Computed values

HSE06 gives CsHoSiS4 in P212121 (remark: 4f levels left out) a computed electronic band gap of 4.0 eV.

r2SCAN+U+rVV10 predicts that GeV$_{2}$Br$_{6}$ in C2/m, monoclinic has a computed electronic band gap of 2.6 eV.